Computed values

Formula & Symmetry & Functional & Mean distance from the As site to its 6 nearest neighbours [Å] \\
\hline
As4Se4Br3Cl & Cm & r²SCAN+D3(BJ) & 2.699 \\
ScAsO4 & P2/c & DFT (r2SCAN) & 1.850 \\
AlAsO4 & P2/c & DFT (r2SCAN) & 1.838 \\
ScAsSe3 & P21/m & hybrid DFT (HSE06) & 2.729 \\
NaAsTi2O6 & C2/m & hybrid DFT (HSE06) & 2.117 \\